Simulation summary

crystal  space group  system  theory  remark  result
Al3 B3 P2 Sb4  P3m1, no. 156  -  PBEsol  -  lowest zone-center optical phonon frequency (negative if imaginary) -33.46 cm⁻¹
ordered In0.6Al0.4P  R3m, no. 160  -  HSE06  without LO-TO splitting  top zone-centre optical mode 452 cm⁻¹
ordered CdS0.25Se0.75  Pm, no. 6  +1.6% biaxial strain parallel to (001)  HSE06  -  average volume per atom 28.5 Å3/atom
F1 H2 K3  Immm, no. 71  -  DD-PBE0  -  theoretical direct band gap 7.239 eV
Cd1 F6 In2 Mn1  Fm-3m, no. 225  -  r2SCAN  not the ground state; doubtful  direction-averaged hole mass m_h (harmonic mean) 1.967 m₀
F6 Sr1 Te1  Fm-3m, no. 225  -  WC  -  average volume per atom 22.8 Å3/atom
CdZr3N4  I4/mmm  -  PBEsol  -  lowest zone-center optical phonon frequency (negative if imaginary) 120.0 cm⁻¹
RbLiCd3O4  Cm  -  PBEsol  doubtful  static relative permittivity 13.0
Cd1 Li1 O2 Rb1  P3m1, no. 156  -  HSE06  -  theoretical energy band gap 2.51 eV
B1 C1 Na1  P63/mmc, no. 194  -3% biaxial strain parallel to (0001)  LDA  -  average volume per atom 8.6 Å3/atom
fluorite-type CoSi2  Fm-3m  +6.75% shear strain between [110] and [001]  PET-OMat-S (machine-learned potential)  without LO-TO splitting  top zone-centre optical mode 355 cm⁻¹
Na2HgBr3Cl  Amm2  -  PET-OMAD-S+D3(BJ) (machine-learned potential)  -  Hill shear modulus 9.82 GPa; isotropic Young's modulus in the Voigt–Reuss–Hill (VRH) scheme 25.08 GPa; highest phonon frequency at q = 0 for the cell used in the calculation 228.5 cm⁻¹; ΔE_mix vs. Cmmm Na2HgBr4 and Cmmm Na2HgCl4 6.705 meV atom⁻¹; ν_VRH 0.277; longitudinal wave velocity of the polycrystalline aggregate 2.601 km/s